Simulation summary

DFT-r2SCAN run on amorphous multicomponent oxide with In, Ga and Zn cations in a mole ratio of 2:3:1, 11 O atoms (those within 4 Å of the defect) at an O vacancy holding one H (charge +1; as H on metal; the missing O was bonded to 2 In, 1 Ga and 1 Zn; nearest metals Ga at 2.1 Å, In at 2.2 Å, Zn at 2.3 Å, In at 2.9 Å and Ga at 3.5 Å) (remark: not checked against measurements; a learned potential made the glass; without the cell's charged background, about 0.2 eV higher per unit of positive charge) finished: mean initial-state chemical shift in O 1s binding energy with respect to the same sites in the defect-free host = 0.13 eV
binary-encounter-Bethe (BEB) theory on G0W0 levels//ωB97X-D3(BJ) run on gaseous P(NHMe)3, name: tris(methylamino)phosphine (remark: not checked against measurements) finished: position of the maximum in the electron ionisation cross-section = 72 eV
r2SCAN + T-matrix and Boltzmann transport run on GaN, Al at an interstitial site (Alᵢ), charge state +1, free-carrier scattering neglected, defect concentration 1 × 10²⁰ cm⁻³ (remark: this method missed its lab check on dopants that give free carriers; the defect's scattering is probably a little low) finished: avg. phonon-defect relaxation rate 1/τ_def (f = 1 THz) = 0.31 ns⁻¹, avg. phonon-defect relaxation rate 1/τ_def (f = 1.5 THz) = 6.5 ns⁻¹, avg. phonon-defect relaxation rate 1/τ_def (f = 2 THz) = 230 ns⁻¹, avg. phonon-defect relaxation rate 1/τ_def (f = 3 THz) = 17 ns⁻¹, avg. phonon-defect relaxation rate 1/τ_def (f = 4 THz) = 83 ns⁻¹, avg. phonon-defect relaxation rate 1/τ_def (f = 6 THz) = 99 ns⁻¹
ωB97X-D3(BJ) run on reactant complex of the gas-phase protonolysis Co(acac)2 + (CH₃)₃CNH₂ → Co((CH₃)₃CNH)(acac) + Hacac, quartet; Hacac: acetylacetone (enol), acac: acetylacetonate finished: H-O bond distance (bond that forms during the reaction) = 2.41 Å, H-O Mayer bond order (bond formed by the reaction) = 0.00
harmonic transition-state theory on r2SCAN+rVV10//rev-vdW-DF2 run on reaction HI* → H* + I* on Ru(0001) precovered with 1.3 dmpd per nm², 1.59 nm² cell, dmpd: 2,4-dimethylpentadienyl (remark: the same calculation in rev-vdW-DF2 missed its lab check on clean surfaces' barriers; any barrier to entering the layer is left out; the saddle is mainly another motion than the bond's breaking) finished: decadic logarithm of the reactive sticking coefficient at 300 °C in the absence of blocking by the layer = 0.0
ωB97M-V//ωB97X-D3(BJ) run on reactant complex of the gas-phase oxidative addition Rh(MeCp) + CH3CH2I → Rh(C2H5)(MeCp)I, triplet state (remark: not checked against measurements) finished: enthalpy at 298 K with respect to the infinitely separated reactants = -88.5 kJ/mol
ωB97X-D3(BJ) run on formation of RhH(Me-amd)F(CO)₂ from Rh(Me-amd)(CO)₂ and HF by gas-phase oxidative addition, Me-amd: N,N'-dimethylacetamidinate finished: ΔS‡ (298 K, 1 bar, singlet path, vs. separated reactants) = -142.0 J/(mol K), zero-point energy correction to the activation enthalpy from separated reactants (singlet pathway) = -1.2 kJ/mol
DFT-HSE06 run on HfZrO₄ (Pc), defect pair of Ga at the Hf position and Ga at the Hf position (Ga_{Hf}–Ga_{Hf}), polar orthorhombic phase, Hf and Zr in alternate (001) planes, charge -1, spin 1/2, about C1 symmetry, nucleus: O with 1 Hf at 2.04 Å, 1 Ga at 2.16 Å, 1 Zr at 2.16 Å and 1 O at 2.27 Å, 2.27 Å from the atom with the most spin (remark: this charge is never the stable one) finished: isotropic ¹⁷O hyperfine constant A_iso = -65.7 MHz, ¹⁷O dipolar hyperfine coupling T (A∥ = a_iso + 2T) = -42.8 MHz, ¹⁷O nuclear quadrupole coupling e²Qq/h = -3.38 MHz, quadrupole asymmetry parameter = 0.34, site spin magnetisation (Voronoi-cell integration) = 0.257 electrons, spin-up minus spin-down s occupation in the atom's PAW sphere = 0.010 electrons
PBEsol + non-self-consistent spin-orbit coupling on rescaled r2SCAN geometries run on Pt₂Si (I4/mmm), free-standing wire, 0.8 nm across and running along [110],, 18 atoms/cell, cell formula Pt₁₂Si₆, 300 K, I ∥ wire axis (remark: not checked against measurements) finished: ballistic conductance for a Fermi level shift of -0.2 eV = 2.63 G₀, ballistic conductance for a Fermi level shift of -0.1 eV = 1.93 G₀, ballistic conductance for a Fermi level shift of +0.1 eV = 1.76 G₀, ballistic conductance for a Fermi level shift of +0.2 eV = 2.47 G₀
rev-vdW-DF2 run on Al(CH3)3 adsorbed on Al-terminated RuAl(100) precovered with 1.9 chd per nm², 1.61 nm² cell, chd: 1,3-cyclohexadiene finished: sum of net atomic Bader charges over the adsorbate = -0.32 e, Δφ on adsorption = -0.01 eV, largest harmonic frequency of the adsorbed species = 2995 cm⁻¹
r2SCAN-D4/SMD//B3LYP-D4 run on aqueous cleavage of the Si-O bond of Si(CH3)2-O in the ring Si(CH3)2O(SiH2O) (a cluster model of a low-k organosilicate) by water (helped by H3PO4), 3 additional explicit H₂O, etchant at 1 mol L⁻¹, associative reaction path (remark: this method missed its lab check) finished: Gibbs free energy of activation ΔG‡ at 25 °C for the greatest climb from the reactants or any previously reached minimum = 40.7 kJ/mol, decadic logarithm of the Eyring–Polanyi rate per bond in s⁻¹ at 25 °C with etchant at 1 mol dm⁻³ = 5.7
harmonic transition-state theory on RPBE//rev-vdW-DF2 run on the reaction CuI* → Cu* + I* on Al-terminated θ-CuAl2(001) precovered with 6.8 CH3 per nm², 1.46 nm² cell (remark: the surface itself rearranges; the layer rearranges into a higher form than its reference, and a lower one may exist; no saddle, as the path falls straight to the products) finished: log10 k_fwd (s⁻¹) at 200 °C = 7.8, log10 k_fwd (s⁻¹) at 300 °C = 8.6, log10 k_fwd (s⁻¹) at 400 °C = 9.1, decadic logarithm of the reactive sticking coefficient at 300 °C in the absence of blocking by the layer = 0.0
RPBE//r2SCAN+rVV10 run on uncovered TiN(100) surface, reaction AlEt3 → AlEt2* + Et* (dissociative adsorption), surface supercell of 1.16 nm² (remark: not checked against measurements) finished: adsorption energy prior to reaction, negative for binding = -0.06 eV, energy of reaction, from isolated reactants to product = 1.12 eV, reaction energy for the lowest-energy site found, from separated reactants to product = 0.70 eV
rev-vdW-DF2 run on InGaZnO₄ (amorphous, surface OH: 6.9 nm⁻²), band of the W-O stretch of O bonded to Ga and W (mixed with the Ga-O stretch of O bonded to Ga and W; one mode per cell) at the reacting site before the step O-WF5* + H2O → O-WF4(OH)* + HF (earlier: WF6 binds at O-H and loses F as HF), simulation cell of 1.2 nm² (remark: such values missed their lab check in r2SCAN+rVV10; one small patch, and a learned potential made the glass) finished: band position (harmonic approximation) = 839 cm⁻¹
RPBE run on Mg diffusion along the Σ13 (320)[001] symmetric tilt grain boundary in fcc Cu (remark: the same calculation in r2SCAN missed its lab check) finished: energy of the segregated solute minus that at its most stable site in bulk Cu = -0.62 eV
PBEsol on HSE06 geometries run on alpha-quartz SiO2 (P3221), C on Si's site next to Zr on Si's site, charge +1, spin 1/2, about C1 symmetry, nucleus: Zr with 4 O at 1.90 to 2.07 Å, part of the defect, 2.98 Å from the atom with the most spin (remark: the isotropic part is numerically unsure by about 3 MHz; the isotropic part lacks core polarization) finished: isotropic ⁹¹Zr HFCC = 0.95 MHz